Simulation summary

4H-SiC, C(i)–H(i) complex, 4H polytype, charge 0, Cs symmetry, local vibrational mode: the 5th highest of 7, mostly of atoms other than the defect's H and C; DFT (r2SCAN); E_kin(atom)/E_kin(mode) for one C at 1.40 Å from the defect C 0.69; normalised kinetic energy distribution (KED) weight of the Si atom contributing more to the mode out of 2 nearby 0.09; squared amplitude of the normalized mass-weighted eigenvector on a nearby Si atom (smaller value of 2 such atoms) 0.08; KE(defect H)/KE(mode) 0.06; KE(defect C)/KE(mode) 0.04
alpha-Al2O3, C(Al)–O(i) complex, charge -3, C1 symmetry, local vibrational mode: the highest of 3, shared by the defect's O and C; DFT (r2SCAN); KE(defect C)/KE(mode) 0.61; KE(defect O)/KE(mode) 0.35; angle between the c axis and the displacement of the defect C atom 84 deg
α-quartz SiO2 (space group P3221), v(Si)–H(i) complex, charge -1, C1 symmetry, local vibrational mode: the 3rd highest of 3, mainly a stretch of O-O, in a phonon gap; DFT (r2SCAN) (remark: may depend on the cell's size and k-points); fractional contribution to the kinetic energy of the mode from one oxygen atom located 1.49 Å from the defect oxygen 0.44; KE(defect O)/KE(mode) 0.41; kinetic energy distribution (KED) fraction for one silicon atom 1.71 Å from the defect's oxygen 0.05; angle between the c axis and the displacement of the defect O atom 32 deg
beta-Ga2O3, C(i) defect, charge +4, Cs symmetry, local vibrational mode: the 3rd highest of 4 found about its light atoms, mostly of atoms other than the defect's C; DFT (r2SCAN) (remark: further local modes may be missing); mode kinetic energy fraction on O at 1.30 Å from the defect's C 0.35; KE(O)/KE(mode) for O at 1.29 Å from defect C (higher ratio of 2 such atoms) 0.34; fraction of the mode's kinetic energy on an O atom 1.29 Å from the defect's C (smaller fraction of 2 such atoms) 0.31
GaN, P(N) defect, charge 0, C3v symmetry, local vibrational mode: the 2nd highest of 2, degenerate, in a phonon gap; DFT (r2SCAN); KE(defect P)/KE(mode) 0.73; higher of the kinetic energy distribution (KED) fractions for the 2 gallium atoms 2.20 Å from the defect's phosphorus 0.12; kinetic energy fraction of the mode localized on the smaller contributor of the 2 Ga neighbors at 2.20 Å from the defect P 0.11; angle between the c axis and the displacement of the defect P atom 87 deg
Si, C(Si)–N(i) complex, charge 0, C1 symmetry, local vibrational mode: the highest of 5; DFT (r2SCAN); KE(defect N)/KE(mode) 0.74; kinetic energy distribution (KED) fraction for one silicon atom 1.73 Å from the defect's nitrogen 0.20; kinetic energy distribution (KED) fraction for one silicon atom 1.78 Å from the defect's nitrogen 0.04; angular deviation from ⟨111⟩ of the motion of the nitrogen atom in the defect 19 deg
zinc-blende SiGe, B(Ge)–H(i) complex, an ordered alloy, charge 0, C3v symmetry, local vibrational mode: the 2nd highest of 6, 2-fold degenerate; DFT (r2SCAN); KE(defect B)/KE(mode) 0.80; largest single-atom fractional contribution to the mode kinetic energy among the 3 Si neighbors 2.08 Å away from the B of the defect 0.06; squared amplitude of the normalized mass-weighted eigenvector on a Si atom 2.08 Å from the defect B, 2nd largest of 3 such values 0.06; 3rd highest kinetic energy distribution (KED) fraction among the 3 silicon atoms 2.08 Å from the defect's boron 0.06
baddeleyite-type HfO2, C(i) defect, charge +4, C1 symmetry, local vibrational mode: the highest of 4; DFT (r2SCAN) (remark: the structure may be metastable in r2SCAN); KE(defect C)/KE(mode) 0.80; KE(O)/KE(mode) for O at 1.39 Å from defect C (higher ratio of 2 such atoms) 0.10; fraction of the mode's kinetic energy on an O atom 1.39 Å from the defect's C (smaller fraction of 2 such atoms) 0.03; mode kinetic energy fraction on O at 1.40 Å from the defect's C 0.03; mode kinetic energy fraction on O at 1.43 Å from the defect's C 0.02
2H-MoS2 (space group P63/mmc), C(S) defect, 2H polytype, at the measured lattice, charge 0, C3v symmetry, local vibrational mode: the highest of 2, 2-fold degenerate; DFT (r2SCAN); KE(defect C)/KE(mode) 0.92; kinetic energy distribution (KED) fraction for one molybdenum atom 2.01 Å from the defect's carbon 0.02; kinetic energy distribution (KED) fraction for one molybdenum atom 2.02 Å from the defect's carbon 0.02
ZnGaInO4 (space group P2/m), Al(Zn)–O(i) complex, Ga and Zn ordered in rows, charge +1, C1 symmetry, local vibrational mode: the 3rd highest of 4; DFT (r2SCAN) (remark: may lie within the host's longitudinal optical band); KE(defect Al)/KE(mode) 0.07
2H-WS2 (space group P63/mmc), C on S's site, 2H polytype, at the measured lattice, charge 0, C3v symmetry, local vibrational mode: the highest of 2, 2-fold degenerate; DFT (r2SCAN); KE(defect C)/KE(mode) 0.96
beta-Si3N4, Mg(Si)–P(Si) complex, charge -1, C1 symmetry, local vibrational mode: the highest of 4 found about its light atoms, mostly of atoms other than the defect's P; DFT (r2SCAN) (remark: further local modes may be missing); mode kinetic energy fraction on N at 1.57 Å from the defect's P 0.42; mode KE fraction on one nearby N 0.27; KE(defect P)/KE(mode) 0.09
monoclinic ZrO2, H(i)–H(i) complex, charge 0, C1 symmetry, local vibrational mode: the 4th highest of 4, mainly a rattling of the whole H2 molecule; DFT (r2SCAN); proportion of the vibrational mode's kinetic energy carried by the other atom of the defect's H pair 0.57; fraction of the mode's kinetic energy on one of the two H atoms of the defect 0.37
wurtzite ZnO (space group P63mc), Li on Zn's site next to N on O's site, charge -1, C3v symmetry, local vibrational mode: the 3rd highest of 4, degenerate, in a phonon gap; DFT (r2SCAN); KE(defect N)/KE(mode) 0.26; KE(O)/KE(mode) for O at 1.93 Å from defect Li (higher ratio of 2 such atoms) 0.19; KE(defect Li)/KE(mode) 0.08; largest single-atom fractional contribution to the mode kinetic energy among the 3 Zn neighbors 1.92 Å away from the N of the defect 0.04; squared amplitude of the normalized mass-weighted eigenvector on a Zn atom 1.92 Å from the defect N, 2nd largest of 3 such values 0.04; fraction of the mode's kinetic energy on an O atom 1.93 Å from the defect's Li (smaller fraction of 2 such atoms) 0.04
Ge, C(i) defect, at the measured lattice, charge 0, Cs symmetry, local vibrational mode: the 3rd highest of 3; DFT (r2SCAN) (remark: the ground state's spin is unsure); KE(defect C)/KE(mode) 0.29; higher of the kinetic energy distribution (KED) fractions for the 2 germanium atoms 1.93 Å from the defect's carbon 0.21; kinetic energy fraction of the mode localized on the smaller contributor of the 2 Ge neighbors at 1.93 Å from the defect C 0.21; kinetic energy distribution (KED) fraction for one germanium atom 1.84 Å from the defect's carbon 0.13; angular deviation from ⟨110⟩ of the motion of the carbon atom in the defect 12 deg
HfSiO4 (space group I41/amd), N(O)–H(i) complex, charge 0, C1 symmetry, local vibrational mode: the highest of 3, mainly a stretch of N-H; DFT (r2SCAN); KE(defect H)/KE(mode) 0.94; KE(defect N)/KE(mode) 0.06; angle between the c axis and the displacement of the defect H atom 89 deg
GaP, P(i) defect, charge +1, Cs symmetry, local vibrational mode: the 2nd highest of 6 found about its light atoms, mainly a stretch of Ga-P; DFT (r2SCAN) (remark: further local modes may be missing); kinetic energy distribution (KED) fraction for one gallium atom 2.21 Å from the defect's phosphorus 0.29; KE(defect P)/KE(mode) 0.25; normalised kinetic energy distribution (KED) weight of the P atom contributing more to the mode out of 2 nearby 0.24; squared amplitude of the normalized mass-weighted eigenvector on a nearby P atom (smaller value of 2 such atoms) 0.10; kinetic-energy fraction of the mode carried by the higher-contributing of 2 P atoms 2.19 Å from the defect's P 0.04; E_kin(atom)/E_kin(mode) for P at 2.19 Å from the defect P (smaller ratio of 2 such atoms) 0.04
MgO, B(Mg)–B(Mg) complex, charge 0, C2 symmetry, local vibrational mode: the 5th highest of 6; DFT (r2SCAN) (remark: the structure may be metastable in r2SCAN; may lie within the host's longitudinal optical band); fraction of the mode's kinetic energy on one of the two B atoms of the defect 0.31; proportion of the vibrational mode's kinetic energy carried by the other atom of the defect's B pair 0.15; KE(O)/KE(mode) for O at 1.49 Å from defect B (higher ratio of 2 such atoms) 0.10; fraction of the mode's kinetic energy on an O atom 1.49 Å from the defect's B (smaller fraction of 2 such atoms) 0.05; KE(O)/KE(mode) for O at 1.62 Å from defect B (higher ratio of 2 such atoms) 0.03; fraction of the mode's kinetic energy on an O atom 1.62 Å from the defect's B (smaller fraction of 2 such atoms) 0.02
bixbyite In2O3 (space group Ia-3), Al on In's site next to C on O's site, charge +4, C1 symmetry, local vibrational mode: the 6th highest of 7 found about its light atoms, mostly of atoms other than the defect's C and Al; DFT (r2SCAN) (remark: further local modes may be missing); KE(O)/KE(mode) for O at 1.77 Å from defect Al (higher ratio of 2 such atoms) 0.35; fraction of the mode's kinetic energy on an O atom 1.77 Å from the defect's Al (smaller fraction of 2 such atoms) 0.34; mode KE fraction on one nearby O 0.10; KE(defect Al)/KE(mode) 0.09